{"compound": "α-cristobalite SiO₂(101) slab with single (Q3) silanols at a coverage of 4.9 nm⁻²", "system": "C atom (bonded to 3 H and C; one of 6 alike) of intact adsorbed Al(iPr)3, adsorbate coverage of 0.61 per nm²", "method": "PBEsol ΔSCF on r2SCAN+rVV10 geometries", "remark": "its lab check passed, but had no case like this", "C 1s core ionization energy (relative to the vacuum level of the surface with no adsorbate, calibrated using one experimental peak) [eV]": 289.21}
{"compound": "hydroxylated monoclinic ZrO2(-111), with 4.5 bridging OH per nm²", "system": "C atom (bonded to 2 O and C) of intact adsorbed EtCOOH, coverage 0.75 per nm²", "method": "HSE06 ΔSCF on r2SCAN+rVV10 geometries", "remark": "its lab check passed, but had no case like this; at best metastable, as a reacted form is lower; a bond of the surface opens; less sure, as electrons probably drifted into a level that the hole pulls down", "C 1s core ionization energy (relative to the vacuum level of the surface with no adsorbate, calibrated using one experimental peak) [eV]": 293.90}
{"compound": "Ta(110) (clean surface)", "system": "C atom (in C5H12AlO; bonded to 2 H and Al, and to 3 Ta of the surface) of reacted AlMe2(OiPr) (split into C5H12AlO (on Ta) and H (on Ta)), adsorbate coverage of 0.81 per nm²", "method": "r2SCAN ΔSCF on r2SCAN+rVV10 geometries", "remark": "its lab check passed, but had no case like this; other products may be lower", "C 1s BE (vs. E_F, one-point calibration to experiment) [eV]": 283.33}
{"compound": "clean Ge(100)-p(2×2) surface with asymmetric dimers", "system": "C atom (in C4H10N; bonded to 3 H and C; one of 2 alike) of the adsorbed product of the step SiH2(NEt2)2 → SiH2(NEt2)* + NEt2*, adsorbate coverage of 0.78 per nm²", "method": "PBEsol ΔSCF on r2SCAN+rVV10 geometries", "remark": "its lab check passed, but had no case like this; the product may have lower forms", "C 1s core ionization energy (relative to the vacuum level of the surface with no adsorbate, calibrated using one experimental peak) [eV]": 289.63}
{"compound": "hydroxylated (0001) surface of α-Al₂O₃ with a bridging OH density of 15.3 nm⁻²", "system": "C atom (in C4H12N2Sb; bonded to 3 H and N; one of 4 alike) of the adsorbed product of the step O-H* + Sb(NMe2)3 → O-Sb(NMe2)2* + HNMe2, adsorbate coverage of 0.73 per nm²", "method": "PBEsol ΔSCF on r2SCAN+rVV10 geometries", "remark": "its lab check passed, but had no case like this; the product may have lower forms; less sure, as electrons probably drifted into a level that the hole pulls down", "C 1s core ionization energy (relative to the vacuum level of the surface with no adsorbate, calibrated using one experimental peak) [eV]": 290.12}
{"compound": "Ir(111) (clean surface)", "system": "C atom (bonded to 3 H and C; one of 3 alike) of intact adsorbed dicobalt hexacarbonyl tert-butylacetylene, adsorbate coverage of 0.63 per nm²", "method": "RPBE ΔSCF on r2SCAN+rVV10 geometries", "remark": "its lab check passed, but had no case like this; partly dissociated, with a bond stretched by over 18%; at best metastable, as a reacted form is lower", "C 1s BE (vs. E_F, one-point calibration to experiment) [eV]": 283.49}
{"compound": "W(110) (clean surface)", "system": "C atom (bonded to 2 C and F, and to W of the surface; one of 2 alike) of intact adsorbed hexafluorobutadiene, adsorbate coverage of 0.88 per nm²", "method": "RPBE ΔSCF on r2SCAN+rVV10 geometries", "remark": "its lab check passed, but had no case like this; at best metastable, as a reacted form is lower", "C 1s BE (vs. E_F, one-point calibration to experiment) [eV]": 285.86}
{"compound": "bare Mo(110)", "system": "C atom (bonded to H and 2 C, and to Mo of the surface; one of 2 alike) of intact adsorbed CpH, coverage 0.89 per nm²", "method": "r2SCAN ΔSCF on r2SCAN+rVV10 geometries", "remark": "its lab check passed, but had no case like this", "C 1s BE (vs. E_F, one-point calibration to experiment) [eV]": 284.44}
{"compound": "silicon (111) surface with one CH₃ bonded to every outermost atom", "system": "C atom (in C2H4; bonded to 2 H and C, and to Si of the surface) of reacted C2H4 (turned into C3H7 (with CH3 from the slab, on Si)), adsorbate coverage of 0.87 per nm²", "method": "r2SCAN ΔSCF on r2SCAN+rVV10 geometries", "remark": "other products may be lower", "C 1s core ionization energy (relative to the vacuum level of the surface with no adsorbate, calibrated using one experimental peak) [eV]": 288.01}
{"compound": "hydroxylated MgO(111), with 13.1 bridging OH per nm²", "system": "C atom (bonded to 2 H, C and Zn; one of 2 alike) of intact adsorbed ZnEt2, coverage 1.09 per nm²", "method": "HSE06 ΔSCF on r2SCAN+rVV10 geometries", "remark": "its lab check passed, but had no case like this", "C 1s core ionization energy (relative to the vacuum level of the surface with no adsorbate, calibrated using one experimental peak) [eV]": 286.75}
{"compound": "bare Al(111)", "system": "C atom (in C6H14N; bonded to 3 H and C; one of 4 alike) of the adsorbed product of the step SiH3(NiPr2) → SiH3* + NiPr2*, coverage 0.91 per nm²", "method": "RPBE ΔSCF on r2SCAN+rVV10 geometries", "remark": "its lab check passed, but had no case like this; the product may have lower forms", "C 1s BE (vs. E_F, one-point calibration to experiment) [eV]": 284.65}
{"compound": "hydroxylated wurtzite ZnO(0001), with 5.6 bridging OH per nm²", "system": "C atom (in C10H14InO4; bonded to O and 2 C; one of 4 alike) of the adsorbed product of the step O-H* + In(acac)3 → O-In(acac)2* + Hacac, coverage 0.92 per nm²", "method": "HSE06 ΔSCF on r2SCAN+rVV10 geometries", "remark": "its lab check passed, but had no case like this; the slab has an unscreened polarization field; the slab's own field lowers the top's lines by roughly 0.2 eV against the substrate's; the product may have lower forms; less sure, as electrons probably drifted into a level that the hole pulls down", "C 1s core ionization energy (relative to the vacuum level of the surface with no adsorbate, calibrated using one experimental peak) [eV]": 290.82}